Computed values

Within OFR2, the neutral Kr_i defect in BaAgBi in No. 187 (24-site supercell) is found to have a D(E) averaged from about 0.4 eV below to about 0.4 eV above EF of 0.212 states/eV per atom. The As_Se defect in a sheet of Th2S2SeH2 (1 in every 4 substituted) was studied in HSE12, where its E_vac − E_VBM equals 7.7 eV. Within HSEsol, TaW2S3Se3 in No. 8 is found to have a calculated electronic band gap of 0.0 eV. Within PBEsol, a ZrNb3N4(11-20) slab in No. 187 (t_film = 4.5 Å) is found to have a D(E) averaged from about 0.2 eV below to about 0.2 eV above EF of 0.793 states/eV per atom. Within HSE06, the B_N defect in ordered Hf1.5Zr1.5C2N in No. 164 (1 in every 6 substituted) is found to have a ΔE_sub of 2.8 eV. Within r2SCAN+SOC, CdPd8Te6 in No. 1 (large pair separation) is found to have a D(E) averaged from about 0.4 eV below to about 0.4 eV above EF of 0.476 states/eV per atom. Within rVV10, alpha-gallium(III) oxide in No. 167 is found to have a calculated electronic band gap of 2.6 eV. Experiment gives it a band gap of 5.1 eV (α, corundum). Within r2SCAN, the (110) surface of Zr2CoGa in P21/m (9.1 Å film) is found to have a D(E) averaged from about 0.2 eV below to about 0.2 eV above EF of 0.924 states/eV per atom. A film with its surfaces parallel to the (110) planes of Cr3Pd2 (thickness ~8 Å, V replacing the outermost Cr atoms) was studied in PBEsol, where its mean distance to the closest neighbouring atom equals 2.385 Å, its vertical height h between the lowest and highest atoms equals 6.021 Å and its minimum distance d_min from a substitution site to any atom in the rest of the slab equals 2.382 Å. Ti6CO2 in No. 58 was studied in optB88-vdW, where its D(E) averaged from about 0.4 eV below to about 0.4 eV above EF equals 0.774 states/eV per atom. CoNiCuAl3 in No. 99 was studied in HSE06, where its calculated electronic band gap equals 0.0 eV. YInGaN3 in No. 4 was studied in HSE06, where its volume equals 15 A^3/atom. Within PBEsol, Hg2V2O7 in No. 12 is found to have an E_onset (α = 10 μm⁻¹) of 2.124 eV, a reflectance at 589 nm of 26.28 %, an index of refraction at 589 nm of 3.034, an optical constant k at λ = 589 nm of 0.436, an index of refraction at 193 nm of 1.598 and an optical constant k at λ = 193 nm of 1.570. ordered Nb3In0.5Ga0.5 in No. 200 was studied in HSE06 (remark: doubtful: it includes the strain energy of another functional's geometry), where its energy of mixing ΔE_mix (reference states: Nb3In and Nb3Ga, both in space group Pm-3n) equals 13.20 meV/atom. Within HSE06, the (10-10) surface of CuPd6AuSn4 in P-3m1 (3.9 Å film) (remark: doubtful: it includes the strain energy of another functional's geometry) is found to have a surface energy of 1.1 J m⁻². Within HSE06, the neutral Sc_Co defect in Sc2Co3Pt in No. 194 (relative to the pure elements, supercell of 36 atoms) (remark: doubtful: it includes the strain energy of another functional's geometry) is found to have a formation energy E_f of 1.8 eV. Within evGW0@r2SCAN, RbMnCl3 in P4/mbm (remark: not the ground state) is found to have a calculated electronic band gap of 4.5 eV. a melilite-type Be2Nd2SiO7(100) slab (t_film = 3.7 Å) was studied in HSE06, where its E_vac − E_VBM equals 6.6 eV. Within r2SCAN+SOC, Zr4NbC4 in I4/m is found to have a D(E) averaged from about 0.4 eV below to about 0.4 eV above EF of 0.401 states/eV per atom. a CrRh8(110) slab in No. 139 (t_film = 11.3 Å) was studied in r2SCAN+rVV10, where its surface energy equals 2.9 J m⁻². The neutral V_Ti defect (site 2 of 3) in Ti5N2 in No. 2 (28-atom host supercell, N-rich regime) was studied in LDA (remark: doubtful: it includes the strain energy of another functional's geometry), where its formation energy E_f equals 1.9 eV. Within PBEsol, the neutral Au_i defect in K4AgAuP2 in No. 12 (relative to the pure elements, supercell of 32 atoms) (remark: doubtful) is found to have a formation energy E_f of 1.4 eV. Within LDA, the (001) surface of NiZnAs in P4/nmm (5.5 Å film) is found to have a D(E) averaged from about 0.2 eV below to about 0.2 eV above EF of 0.756 states/eV per atom. Within M05-2X, the I_Te defect (site 2 of 2) in ordered WSSe0.5Te0.5 in No. 156 (1 in every 6 substituted) (remark: doubtful) is found to have a calculated maximum gap around the Fermi energy of 2.052 eV, a calculated electronic gap between occupied and empty levels of 2.052 eV and a net spin magnetic moment per cell of 1 μ_B. A (001) film of Fe4Zn3 (about 10 Å thick ({100} on the underlying cubic axes), with In for the outermost Zn) was studied in LDA, where its D(E) averaged from about 0.2 eV below to about 0.2 eV above EF equals 1.011 states/eV per atom, its spin polarisation in the vicinity of the Fermi level equals 10.14 % and its highest spin magnetic moment among all atomic sites equals 2.001 μ_B. Within r2SCAN, a LaInOSe2(100) slab in No. 129 (t_film = 6.1 Å) is found to have an E_vac − E_VBM of 4.4 eV. The neutral V_Pt defect in YPt2Cu in No. 123 (32-site supercell) was studied in PBEsol (remark: doubtful), where its D(E) averaged from about 0.4 eV below to about 0.4 eV above EF equals 0.222 states/eV per atom. Within HSE06, a neutral Sr vacancy in SrRh2P2 in I4/mmm (25-atom cell) is found to have a D(E) averaged from about 0.4 eV below to about 0.4 eV above EF of 0.429 states/eV per atom. Sr3Cu4As4 in No. 164 was studied in optB86b-vdW, where its D(E) averaged from about 0.4 eV below to about 0.4 eV above EF equals 0.374 states/eV per atom. Within HISS, the (010) surface of MgZn4Se4Te in Cm (8.2 Å film) is found to have a calculated electronic band gap of 3.4 eV. Within PET-MAD-S 1.6 (machine-learned potential), Ta2WAl in No. 123 is found to have a compression modulus of 177 GPa. Within PBEsol, a BaAl2Te4(100) slab in No. 125 (t_film = 16.9 Å) is found to have an E_vac − E_CBM of 3.7 eV.